Calculated properties

PET-OMat-S (machine-learned potential) gives ordered Zn$_{0.4}$Cd$_{0.6}$S$_{0.6}$Te$_{0.4}$ in R3m, No. 160 (remark: without LO-TO splitting) a highest Γ-point phonon frequency of 292 cm-1. GGA-PBEsol gives BiLiSr in I4$_1$md, No. 109 (remark: without LO-TO splitting) a highest Γ-point phonon frequency of 387 cm-1. PET-OMat-S+D3(BJ) (machine-learned potential) predicts that ordered In$_{0.5}$Ga$_{0.5}$Se in P3m1, No. 156 (+3% shear strain between [11-20] and [0001]) has a strain energy per atom of 0.716 meV atom⁻¹ and a shearing stress of 0.275 GPa. In experiments on C (Fd-3m), the thermal conductivity is 2000 W/(m K) (diamond, 293 K). r²SCAN predicts that cubic diamond (carbon) has a lattice thermal conductivity at 300 K, averaged over x, y and z of 2339 W m⁻¹ K⁻¹ and an isotropic average of the lattice thermal conductivity tensor at 300 K in the absence of isotopic disorder of 3358 W m⁻¹ K⁻¹.